First-principles data

| Formula | Space group | System | Theory | Remark | Result |
|---|---|---|---|---|---|
| β-Si3N4(0001) (NH2: 6.0 nm⁻², NH: 6.0 nm⁻²) | - | band of the symmetric N-H stretch of weakly hydrogen-bonded NH2 bonded to Si (4 modes per cell) at the reacting site before the step N-H* + HfCl4 → N-HfCl3* + HCl, supercell cross-section 1.5 nm² | r2SCAN+rVV10 | - | average interatomic distance in the bonds that stretch 1.011 Å; Cartesian harmonic force constant k coupling the two atoms along their bond 41.8 eV/Å²; hydrogen-bonded H···N separation 2.24 Å |
| Co replacing Ni at a (101) twin boundary in NiSi (MnP-type) | - | solute concentration per unit boundary area: 0.99 nm⁻² | DFT (PBEsol) | not checked against measurements; a lower structure may exist; the solute's site lies off the boundary plane | most-stable-site segregation energy, bulk NiSi same-site reference, negative when bound 0.08 eV |
| initially clean GaN(10-10) after adsorption of 6.1 H atoms per nm² | - | 0.99 nm^2 surface supercell | r2SCAN+rVV10 | - | highest occupied state of the slab's upper half relative to the vacuum level -5.89 eV; conduction band minimum of the slab's upper half relative to vacuum -2.86 eV |
| cubic Ta | Im-3m | step kink (step edge ∥ [1-11]) on the (110) surface, kinked vicinal slabs (17 14 -5) and (15 10 -3) without reconstruction, 12.3 and 10.4 Å between kinks, 9.6 and 9.1 Å terraces, both kink types averaged | LDA on rescaled PBEsol geometries | the same calculation in r2SCAN+rVV10 missed its lab check; not converged with the slab's thickness or the k-mesh | kink formation energy Ek 171 meV; mean thermal kink spacing x0 (independent-kink estimate, 25 °C) 110 nm; mean thermal kink spacing x0 (independent-kink estimate, 200 °C) 9.7 nm; mean thermal kink spacing x0 (independent-kink estimate, 400 °C) 3.0 nm |
| fluorinated β-Ga2O3 (010) surface with an F coverage of 11.6 nm⁻² | - | reaction Ga* + F* + CF3COOH(g) → Ga(CF3COO)* + HF(g) at a top Ga atom (originally bonded to 3 F and 2 O), 1.37 nm^2 surface supercell | r2SCAN+rVV10 | not checked against measurements; the surface is metastable, as it has a lower form | reaction energy of the ligand's uptake -1.01 eV |
| bare Mo(110) slab | - | C atom (in C8H21N2Si; bonded to N and 3 C; one of 2 alike) of reacted SiH2(NHtBu)2 (split into C8H21N2Si (on Mo) and H (on Mo)), adsorbed at an areal density of 0.65/nm² | RPBE ΔSCF on r2SCAN+rVV10 geometries | its lab check passed, but had no case like this; other products may be lower | BE(C 1s) relative to the Fermi edge with single-line experimental calibration 286.31 eV |
| amorphous In-Ga-Zn oxide (In:Ga:Zn = 3:1:1) | - | In atom (neighbours O at 2.16, 2.22, 2.29, 2.30 and 2.36 Å; H at 1.80 Å; nearest metal In at 3.29 Å; 1.8 Å from the defect) at interstitial H (charge -1; as H on metal; nearest metals In at 1.8 Å, In at 2.2 Å, In at 2.8 Å, Ga at 3.6 Å and In at 3.6 Å) | HSE06 ΔSCF on r2SCAN geometries | not checked against measurements; a learned potential made the glass; the structure isn't a minimum in HSE06; usually not the lowest form at this charge; includes a lasting rearrangement of the glass; without the cell's charged background, about 0.2 eV higher per unit of positive charge | In 3d core-level binding energy shift relative to the In average in the defect-free film -0.02 eV |
| fcc Cu Σ3(111)[1-10] symmetrical tilt grain boundary with Y solute | - | one impurity atom per 0.66 nm² | DFT (PBEsol) | the same calculation in r2SCAN missed its lab check | energy change on moving the solute from a substitutional site in bulk Cu to the most stable segregation site 0.09 eV |
| the reaction Mo(NH3)(CO)5* → Mo(CO)5* + NH3* on Mo/N-terminated β-Mo2N(001) | - | - | rev-vdW-DF2 | this method puts whole depositions too far uphill; the program warned about an electronic state | ΔE_rxn (species adsorbed separately) -0.91 eV |
| the gas-phase dissociative ionization e⁻ + P(iPr)3 → P(iPr)2 + iPr⁺ + 2 e⁻ | - | - | B2GP-PLYP-D3(BJ)//ωB97X-D3(BJ) | not checked against measurements | 0 K thermochemical threshold energy 10.03 eV |
| ZnO | - | Cu incorporated on the Zn sublattice (Cu(Zn)), total spin moment of 2 μB in the +1 charge state and 1 μB in the 0 charge state | DD-r2SCAN | from an extrapolated curve; such barriers missed their lab check, and real ones can be far lower | classical barrier for electron capture at charge state +1 (configuration-coordinate diagram) 1.18 eV; ΔEb for e⁻ capture (Marcus), initial charge state +1 1.34 eV; classical barrier for hole capture at charge state 0 (configuration-coordinate diagram) 0.01 eV; Marcus hole-capture barrier, q = 0 0.02 eV |
| am-In2O3 | - | In atom (bonded to 6 O; 2.51 Å from the defect) at interstitial H (charge -1; as a hydroxyl; nearest metals In at 2.5 Å, In at 2.6 Å, In at 2.6 Å, In at 2.7 Å and In at 3.0 Å) | r2SCAN meta-GGA | such values missed their lab check, which had only other elements; a learned potential made the glass; it may ionize in a larger cell; metals trap two of the electrons, and in HSE06 such forms are almost never as stable as charge +1; includes a lasting rearrangement of the glass | ¹¹⁵In quadrupole coupling C_Q (eQV_zz/h) 178 MHz; asymmetry parameter of the nuclear quadrupole interaction 0.43 |
| tetragonal MoSi2 | I4/mmm | P interstitial migration, P kicks out Si and occupies its site en route, parallel to [001], the direction of fastest transport | r2SCAN+rVV10 + harmonic transition-state theory on rescaled r2SCAN geometries and vibrations | not checked against measurements; most of the impurity would be trapped at vacancies, so a measured diffusivity would be lower | common logarithm of the diffusion constant in m² s⁻¹ at 100 °C -23.9; common logarithm of the diffusion constant in m² s⁻¹ at 400 °C -15.9; common logarithm of the diffusion constant in m² s⁻¹ at 800 °C -12.2; apparent activation energy of the diffusion coefficient at 400 °C 1.33 eV; log₁₀[D₀/(m² s⁻¹)] at 400 °C -6.0 |
| AlN | - | Be–vacancy complex (Be(Al)–Vac(N)), energetically preferred configuration in each charge state | r2SCAN meta-GGA | not checked against measurements | (1+/0) level relative to the valence band maximum 1.19 eV; shift per unit pressure of the (+1/0) defect level measured from the valence band edge, ET − EV -24 meV/GPa; d(EC − ET)/dp, +1/0 level 66 meV/GPa |
| gas-phase protolysis NbH3Cp2 + HCl → NbH3CpCl + CpH | - | - | PW6B95-D3(BJ)//ωB97X-D3(BJ) | the same calculation in ωB97M-V missed its lab check on transition metals' reaction enthalpies | molar reaction enthalpy ΔrH at T = 298 K 88.9 kJ/mol |
| dissociation of adsorbed CH3CH(CH3)OH into adsorbed CH3CH(CH2)OH and H on Rh(111) at an EtCp precoverage of 1.9 nm⁻² | - | cell cross-section 1.57 nm^2 | optB88-vdW//rev-vdW-DF2 | the same calculation in rev-vdW-DF2 missed its lab check on clean surfaces' barriers; any barrier to entering the layer is left out | energy of the activated complex relative to the reactant in the gas phase 0.07 eV |
| polar orthorhombic (Pca21) HfO2 with La on 12.5% of the cation sites and compensating vacancies on 3.12% of the O sites, with the dopants filling adjacent cation planes in turn, normal to the polar phase's a axis | - | stress-free, Hf28La4O62 cell | r2SCAN+rVV10 | - | orientationally averaged static dielectric constant, clamped cell 23.5; long-axis (a) static dielectric constant, strain-clamped 20.4; κ along b (static, fixed strain) 25.1; static relative permittivity εr along the polar c-axis at constant strain 25.0 |
| antipolar orthorhombic (Pbca) HfO2 with La on 6.25% of the cation sites and compensating vacancies on 1.56% of the O sites, with the dopants filling adjacent cation planes in turn, normal to the polar phase's b axis | - | stress-free, Hf30La2O63 cell | r2SCAN+rVV10 | - | mean Bader charge on La atoms 2.14 e; mean Bader charge on Hf atoms 2.72 e; mean Bader charge on O atoms -1.36 e |
| cubic C | Fd-3m | Cu at an interstitial site (Cu(i)), charge state -2, 1 unpaired electron, free-carrier scattering neglected, defect concentration 1 × 10²⁰ cm⁻³ | PBEsol (partly with r2SCAN force constants) + T-matrix and Boltzmann transport | the same calculation in r2SCAN missed its lab check on dopants that give free carriers; leaves out scattering by the defect's spin or reorientation; from a small supercell, whose images affect the defect strongly | lattice contribution to thermal conductivity at 300 K including boundary scattering with Lb = 20 nm 55.7 W/(m K); lattice contribution to thermal conductivity at 300 K including boundary scattering with Lb = 100 nm 124 W/(m K); lattice contribution to thermal conductivity at 300 K including boundary scattering with Lb = 1000 nm 200 W/(m K) |
| C interstitial near the SiO2/4H-SiC(1-100) interface | - | located 1.1 Å inside the amorphous SiO2 layer from interface 1, coordinated by 1 C + 1 O at charge +2 and by 1 O at charge -2 | TASK | one site in one model; includes a wider rearrangement of the stack; its rebonding leaves an atom further out short of a bond; the same calculation in HSE06 missed its lab check | +1/0 trap level above the valence band edge of 4H-SiC 1.12 eV; 0/-1 trap level above the valence band edge of 4H-SiC 2.59 eV |
| hydroxylated monoclinic HfO2(-111), with 2.3 terminal OH and 2.3 bridging OH per nm² | - | surface Hf atom (bonded to 6 O, and to O of the adsorbate; 1.7 Å below the adsorbate-free surface's top heavy atom) beside the adsorbed product of the step O-H* + O-Hf(OtBu)3* → (O)2Hf(OtBu)2* + tBuOH (earlier: Hf(OtBu)4 binds at O-H and loses OtBu as tBuOH), coverage 0.76 per nm² | r2SCAN ΔSCF on r2SCAN+rVV10 geometries | its lab check passed, but had no case like this; the product may have lower forms; less sure for a transition metal in a compound | ΔEB(Hf 4f7/2) relative to the substrate line 0.26 eV; Hf 4f7/2 core-level shift excluding final-state screening, relative to the same line of the substrate 0.26 eV; core-hole screening contribution to the Hf 4f7/2 BE shift relative to the substrate signal 0.00 eV |
| adsorbed CH3OH on Ru(0001) bearing 1.3 preadsorbed 1,5-cyclooctadiene (cod) molecules per nm² | - | 1.59 nm² cell, cod: 1,5-cyclooctadiene | RPBE//rev-vdW-DF2 | the same calculation in rev-vdW-DF2 missed its lab check on clean surfaces; the clean surface's cell may differ in width | adsorption energy penalty vs. the clean surface (positive = weaker binding) 0.16 eV |
| clean (111) surface of Pt | - | reaction BCl3 → BCl2* + Cl* (dissociative adsorption), periodic surface cell, 1.07 nm² | rev-vdW-DF2//r2SCAN+rVV10 | not checked against measurements; its electronic state is in doubt | adsorption energy of the reactant before it reacts (negative values mean binding) -0.91 eV; ΔE_rxn from the separated reactants to the product -0.88 eV; E_rxn at the most stable site found (product vs. separated reactants) -1.32 eV |
| H-Si(110) surface with each top Si atom singly terminated | - | etch step Br2(g) → Br (on a further Si) + Br (on the site's own Si), with the surface's Si-Si parted, and Si-H formed (the first reaction of Br2 near the Si-H end group's bond of (*Si)(*SiH)2SiH), supercell cross-section 1.25 nm² | RPBE//r2SCAN+rVV10 | r2SCAN+rVV10 missed its lab check on barriers; a lower path may exist; another bond may react more easily | forward barrier from the adsorbed state 0.86 eV; relative TS energy (separated reactants = 0) 0.85 eV; Ea,rev 0.77 eV |